Compound	Symmetry	Case	Method	Remark	Result
Hf2SiGe	Pmmm	-	SCAN	-	average DOS within approximately ±0.4 eV of the Fermi level 0.428 states/eV per atom
D03 NiFe₃	-	-	PBEsol	-	average DOS within approximately ±0.4 eV of the Fermi level 1.131 states/eV per atom; near-E_F spin polarization -52.06 %; arithmetic mean of the Voigt and Reuss shear moduli 79.61 GPa; Hill-averaged Young's modulus 211.4 GPa; largest on-site spin moment 2.636 μB; VRH Poisson's ratio 0.328
WReO6	P4/mmm	-	PBE	doubtful	average DOS within approximately ±0.4 eV of the Fermi level 0.165 states/eV per atom
monoclinic Al₅Cu₄Ag	Cm	neutral V(Cu) center (next to 2 Ag, 7 Al and 3 Cu), 30-atom simulation cell	PBEsol	-	average DOS within approximately ±0.4 eV of the Fermi level 0.213 states/eV per atom
trigonal BeGeAs₂	P3m1	neutral Hᵢ center, 36-atom simulation cell	PBE	-	average DOS within approximately ±0.4 eV of the Fermi level 0.108 states/eV per atom
trigonal ReZrSi	P31m	-	r²SCAN	-	average DOS within approximately ±0.4 eV of the Fermi level 0.249 states/eV per atom
monoclinic GaIn₃As₂Sb₂	Pm	Sn(Sb) center (4-fold site), 12.5% Sn-doped	optB88-vdW	-	average DOS within approximately ±0.4 eV of the Fermi level 0.380 states/eV per atom
face-centered cubic Pt	-	neutral Nᵢ center, 27-atom simulation cell	r²SCAN	-	average DOS within approximately ±0.4 eV of the Fermi level 1.165 states/eV per atom
ScHf5	P-62m	Ta substituting for Sc, 1 in 6	r²SCAN	-	average DOS within approximately ±0.4 eV of the Fermi level 0.739 states/eV per atom
rhombohedral Ti₂ZrHfN₄	R3̄m	neutral V(Hf) center, 32-atom simulation cell	PBE	-	average DOS within approximately ±0.4 eV of the Fermi level 0.365 states/eV per atom
MoAl2	P4/mmm	-	r2SCAN+SOC	-	average DOS within approximately ±0.4 eV of the Fermi level 0.402 states/eV per atom
hexagonal NbSSe	P6̄m2	Mo(Nb) center (next to 6 S), 1 out of 8	LDA	-	average DOS within approximately ±0.4 eV of the Fermi level 0.637 states/eV per atom